Simulation summary

CaRuO4 [I41/a], -1% biaxial strain in the (001) plane | r2SCAN0 | net moment: 0.0 μB per atom
L21 MnFe2Ga | PBEsol (remark: not the ground state) | net moment: 0.5 μB per atom
CoPt4Ni [P4/mmm] | PBEsol | net moment: 0.7 μB per atom
YMn2O6 [P-31m] | optB88-vdW | net moment: 0.6 μB per atom
SrCuFeB2 [I-4m2] | HISS | net moment: 0.5 μB per atom
FeIr5 [Cmmm] | r2SCAN | net moment: 0.0 μB per atom
NbV3Au4 [I4/mmm] | PBEsol (remark: doubtful) | net moment: 0.1 μB per atom
Fe2PtPd [P4/mmm], +2.4% biaxial strain in the (001) plane | vdW-DF | net moment: 1.7 μB per atom
Cu2CrScO4 [C2/m] | HSEsol | net moment: 0.0 μB per atom
Sr2CoZnO2Se2 [P3m1], -0.5% uniaxial strain along [11-20] | v2-sregTM (remark: not the ground state) | net moment: 0.4 μB per atom
RbCrS2 [R3m], +1% biaxial strain in the (10-10) plane | LDA | net moment: 0.8 μB per atom
trichromium silicide (Cr3Si) [Fm-3m], +0.8% uniaxial strain along [001] | LDA (remark: doubtful: the run may have ended in a false, metastable or unconverged electronic or spin state) | net moment: 0.0 μB per atom